* glassy InGaZnO4, Ga atom (bonded to 4 O; 2.17 Å from the defect) at an O vacancy (charge +2; the missing O was bonded to 2 Ga and 1 Zn; nearest metals Zn at 1.8 Å, Ga at 2.2 Å, Ga at 2.3 Å, Zn at 2.9 Å and Zn at 3.4 Å): HSE06 on r²SCAN geometries (remark: such values missed their lab check; a learned potential made the glass) nuclear quadrupole coupling constant C_Q of ⁷¹Ga 8.5 MHz